DFT results

Ga3Ir4V (I4/mmm) by r²SCAN -> theoretical band gap with spin-orbit coupling 0.00 eV
In2Nb2Ti3 (C2/m) by r²SCAN -> electrons per atom (filled shells, Ti 3d) 2.8, band centre from the Fermi level (filled shells, Ti 3d) -1.27 eV, electrons per atom (filled shells, Nb 4d) 4.4, band centre from the Fermi level (filled shells, Nb 4d) -1.63 eV, electrons per atom (filled shells, In 5s) 1.1, band centre from the Fermi level (filled shells, In 5s) -6.24 eV